Calculated properties

RbBrCl6 [C2/m]; r2SCAN+rVV10 shifted to the HSE06 gap; refractive index at 589 nm (along b) 1.92; refractive index at 589 nm (along c) 1.94; refractive index at 589 nm (perpendicular to the bc plane) 2.30
C13H13NOS [Pc]; r2SCAN+rVV10 shifted to the HSE06 gap; refractive index at 589 nm (at 12° from c) 1.70; refractive index at 589 nm (along b) 1.82; refractive index at 589 nm (at 28° from a) 2.09
Li2La2O2TeSe [No. 99]; r2SCAN shifted to the HSE06 gap; refractive index at 589 nm (across c) 2.48; refractive index at 589 nm (along c) 2.40
Na4Dy3ErSe8 [R-3m]; r2SCAN+rVV10 shifted to the HSE06 gap; refractive index at 589 nm (across c) 2.59; refractive index at 589 nm (along c) 2.41
Ba4PdTaO8 [No. 65]; r2SCAN shifted to the HSE06 gap; refractive index at 589 nm (along a) 2.56; refractive index at 589 nm (along b) 2.26; refractive index at 589 nm (along c) 2.55
C10H8Br4N2Pt [No. 7]; r2SCAN+rVV10 shifted to the HSE06 gap; refractive index at 589 nm (nearly perpendicular to the bc plane) 2.13; refractive index at 589 nm (at 8° from c) 2.18; refractive index at 589 nm (along b) 2.21
MgFe2PdO6 [No. 146]; r2SCAN+U shifted to the HSE06 gap; refractive index at 589 nm (across c) 2.86; refractive index at 589 nm (along c) 2.84
NaTiP2O7 [P21/c]; r2SCAN+U shifted to the HSE06 gap; refractive index at 589 nm (along c) 1.64; refractive index at 589 nm (along b) 1.65; refractive index at 589 nm (perpendicular to the bc plane) 1.69
Ca2BiIrO8 [Cmmm]; r2SCAN shifted to the HSE06 gap; refractive index at 589 nm (along a) 3.42; refractive index at 589 nm (along b) 3.03; refractive index at 589 nm (along c) 4.34
TlScSnF6 [No. 143]; r2SCAN shifted to the HSE06 gap; refractive index at 589 nm (across c) 1.75; refractive index at 589 nm (along c) 1.69
GeVTe6 [No. 12]; r2SCAN+rVV10 shifted to the HSE06 gap; refractive index at 589 nm (at 9° from c) 3.98; refractive index at 589 nm (along b) 3.95; refractive index at 589 nm (nearly perpendicular to the bc plane) 3.95
Ca4PS2Cl [No. 139]; r2SCAN shifted to the HSE06 gap; refractive index at 589 nm (across c) 2.40; refractive index at 589 nm (along c) 2.47
MnGeO3 [No. 51]; r2SCAN+U shifted to the HSE06 gap; refractive index at 589 nm (along a) 1.99; refractive index at 589 nm (along b) 2.06; refractive index at 589 nm (along c) 2.05; vs measured: MnGeO3 (orthopyroxene (enstatite type), Pbca): refractive index = 1.826 (single crystal, at 589 nm, least principal value), refractive index = 1.834 (single crystal, at 589 nm, greatest principal value)
RbCuCdSe2 [No. 67]; r2SCAN+rVV10 shifted to the HSE06 gap; refractive index at 589 nm (along a) 2.39; refractive index at 589 nm (along b) 2.40; refractive index at 589 nm (along c) 2.38
Tl3Ga9O2S13 [No. 174]; r2SCAN shifted to the HSE06 gap; refractive index at 589 nm (across c) 2.46; refractive index at 589 nm (along c) 2.48
CuZnP4O12 [No. 15]; r2SCAN shifted to the HSE06 gap; refractive index at 589 nm (perpendicular to the bc plane) 1.58; refractive index at 589 nm (along b) 1.62; refractive index at 589 nm (along c) 1.65
Sr6La2Al5Ta3O24 [No. 166]; r2SCAN shifted to the HSE06 gap; refractive index at 589 nm (across c) 2.02; refractive index at 589 nm (along c) 2.03
NaCa2Br5 [Cmcm]; r2SCAN+rVV10 shifted to the HSE06 gap; refractive index at 589 nm (along a) 1.71; refractive index at 589 nm (along b) 1.72; refractive index at 589 nm (along c) 1.73
CsYCoBr6 [C2]; r2SCAN+U+rVV10 shifted to the HSE06 gap; refractive index at 589 nm (along c) 1.77; refractive index at 589 nm (nearly perpendicular to the ac plane) 1.79; refractive index at 589 nm (at 3° from a) 1.79
α-Cu2P2O7 [C2/c]; r2SCAN shifted to the HSE06 gap; refractive index at 589 nm (at 27° from a) 1.64; refractive index at 589 nm (at 48° from c) 1.83; refractive index at 589 nm (along b) 1.85
CH8CuN2O5P2 [No. 15]; r2SCAN+rVV10 shifted to the HSE06 gap; refractive index at 589 nm (at 39° from c) 1.61; refractive index at 589 nm (along b) 1.66; refractive index at 589 nm (at 48° from a) 1.66
Sr2CoMoO6 [No. 12]; r2SCAN+U shifted to the HSE06 gap; refractive index at 589 nm (at 22° from a) 2.47; refractive index at 589 nm (at 14° from b) 2.48; refractive index at 589 nm (at 20° from c) 2.49
Ni2CoBr6 [C2/m]; r2SCAN+U+rVV10 shifted to the HSE06 gap; refractive index at 589 nm (at 29° from a) 2.09; refractive index at 589 nm (at 45° from c) 2.17; refractive index at 589 nm (along b) 2.17
C7H3NO4Pb [No. 14]; r2SCAN+rVV10 shifted to the HSE06 gap; refractive index at 589 nm (along b) 1.81; refractive index at 589 nm (at 34° from a) 1.93; refractive index at 589 nm (at 34° from c) 1.99